Compound  Case  Theory  Remark  Result
additional Cl atom in a-Ir45Ta55  in one cell, at the most stable site, with nearby atoms Ta 2.47, Ta 2.53, Ta 2.55, Ir 2.65, Ta 2.70 Å away  r²SCAN  a most stable site has a host atom moved to another place, and a lower one may have been missed; a learned potential made the glass  ν_min of the three Cl modes (host fixed) 208 cm^-1; median of the three chlorine vibration frequencies in the frozen-host approximation 233 cm^-1; highest of the three normal-mode frequencies of chlorine in a rigid host 270 cm^-1
additional Cl atom in a-Ti35Al15N50  in one cell, at the most stable site, with nearby atoms Ti 2.39, Ti 2.47, Ti 2.52, Al 2.71, N 2.72, Ti 2.90, Ti 2.95 Å away  r²SCAN  a most stable site has a host atom moved to another place, and a lower one may have been missed; a learned potential made the glass  ν_min of the three Cl modes (host fixed) 238 cm^-1; median of the three chlorine vibration frequencies in the frozen-host approximation 286 cm^-1; highest of the three normal-mode frequencies of chlorine in a rigid host 310 cm^-1
TS for inward diffusion of Cl at Cu(100)  1.7 Cl atoms/nm², between its most stable site on the surface and that 2.15 to 4.3 Å deep  rev-vdW-DF2  the saddle leads to a state with a displaced host atom  ν⊥(Cl) (lower of two modes perpendicular to the path, fixed host) 307 cm^-1; ν⊥(Cl) (higher of two modes perpendicular to the path, fixed host) 309 cm^-1